DFT results

- SiO$_{2}$ (amorphous, 4.1 surface OH per nm²), B atom (bonded to 3 Cl, and to O of the surface) of intact adsorbed BCl3, areal coverage of 0.69 per square nanometer: r2SCAN+rVV10 (remark: one small patch, and a learned potential made the glass; the surface is metastable, as it has a lower form) shortest bond length B-Cl 1.81 Å, longest bond length B-Cl 1.89 Å, bond length B-O (to the surface) 1.53 Å, height above the adsorbate-free surface's top heavy atom 1.3 Å